An In atom (bonded to 5 O; 2.97 Å from the defect) at an O vacancy holding one H (charge -1; as H on metal; the missing O was bonded to 2 In and 2 Ga; nearest metals Ga at 2.1 Å, In at 2.4 Å, Ga at 2.4 Å, In at 2.8 Å and In at 3.2 Å) in a-InGaZnO4 (cooling rate 270 K/ps) was studied in DFT (r2SCAN) (remark: such values missed their lab check, which had only other elements; a learned potential made the glass; it may ionize in a larger cell; metals trap two of the electrons, and in HSE06 such forms are almost never as stable as charge +1; includes a lasting rearrangement of the glass), where its quadrupole coupling constant C_Q of ¹¹⁵In equals 223 MHz and its quadrupolar asymmetry equals 0.84. Within HSE06 on r²SCAN geometries, an In atom (with a share of the trapped electrons; neighbours O at 2.20, 2.21, 2.23 and 2.23 Å; nearest metal In at 2.99 Å; 1.8 Å from the defect) at an O vacancy (charge 0; the missing O was bonded to 4 In; nearest metals In at 1.8 Å, In at 2.2 Å, In at 2.3 Å, In at 2.5 Å and In at 3.7 Å) in amorphous In-Ga-Zn oxide (In:Ga:Zn = 5:1:3) (remark: such values missed their lab check, which had only other elements; a learned potential made the glass) is found to have a quadrupole coupling constant C_Q of ¹¹⁵In of -148 MHz and a quadrupolar asymmetry of 0.54. Within LAK on r²SCAN geometries, an In atom (bonded to 5 O; 2.44 Å from the defect) at interstitial H (charge +1; as a hydroxyl; nearest metals In at 2.4 Å, In at 2.5 Å, In at 2.6 Å, In at 2.8 Å and In at 3.3 Å) in amorphous ternary oxide containing indium and zinc in a mole ratio of 5 to 1 (remark: such values missed their lab check, which had only other elements; a learned potential made the glass) is found to have a quadrupole coupling constant C_Q of ¹¹⁵In of 168 MHz. Within LAK on r²SCAN geometries, an In atom (bonded to 5 O; 3.97 Å from the defect) at interstitial H (charge +1; as a hydroxyl; nearest metals In at 2.5 Å, In at 2.8 Å, In at 2.9 Å, In at 3.1 Å and In at 3.1 Å) in amorphous phase of In-Ga-Zn-O with 3:1:1 cation stoichiometry (remark: such values missed their lab check, which had only other elements; a learned potential made the glass) is found to have a quadrupole coupling constant C_Q of ¹¹⁵In of 254 MHz.